DFT results

1. C2Cr2Sr in I4/mmm, tetragonal, under biaxial strain of -0.5% in the (001) plane: HSE06 density of states within about 0.2 eV of the Fermi level 0.228 states/eV per atom, spin polarisation near the Fermi level 0.27 %, largest spin moment on one atom 2.268 μB, energy relative to the unstrained cell 0.668 meV/atom, mean in-plane stress, positive in tension -1.460 GPa
2. Al3AsBi4In2 in R3m, rhombohedral: HSE06 density of states within about 0.2 eV of the Fermi level 0.036 states/eV per atom